Computed values

Fe3Co4Pt [I4/mmm], neutral Co-on-Fe antisite (14-fold site), 32-atom cell by hybrid DFT (HSE06) → electronic density of states near the Fermi level (within about 0.4 eV) 0.360 states/eV per atom, spin polarization ratio near the Fermi energy -39.39 %, total spin moment per cell 67.75 Bohr magnetons, largest local magnetic moment (spin contribution) 3.420 Bohr magnetons
trirutile V$_{2}$WO$_{6}$, (001) slab, 4.3 Å thick by hybrid DFT (HSE06) (remark: doubtful) → calculated E$_{g}$ 1.34 eV
Bi$_{3}$S$_{4}$ [R-3m] by r2SCAN+D3(BJ) → atomic volume 26.2 Å³ per atom
niobium diarsenide [C2/m], $\mathrm{Mo_{Nb}}$, 1 out of 16 by hybrid DFT (HSE06) → calculated gap between the highest occupied and lowest unoccupied levels 0.000 eV
A15 trimolybdenum silicide [Pm-3n], $\mathrm{W_{Mo}}$, 1 out of 24 by DFT-PBEsol → energy of substitution 0.34 eV
Sn$_{2}$SiGeO$_{8}$ [I-4m2] by hybrid DFT (HSE06) → C$_{44}$ 73.80 GPa, ν$_{VRH}$ 0.324, longitudinal wave speed c$_{L}$ in a polycrystal 7.550 km/s, polycrystalline transverse sound velocity 3.851 km/s, Debye temperature from elastic constants 578.6 K
Sn5Ge3Si4 [P1], neutral Si vacancy (next to 2 Ge, 1 Si and 1 Sn), 24-atom cell, from the pure elements by TM (remark: doubtful: it includes the strain energy of another functional's geometry) → ΔE$_{f}$ 1.10 eV
CdGePAs [C2], $\mathrm{Sb_{Ge}}$, 1 out of 10 by r2SCAN+D3(BJ)-ATM (remark: doubtful) → energy of substitution 1.32 eV